crystal, symmetry, method, bulk modulus B [GPa]
Ag5Sn, C2, DFT (PBEsol), 108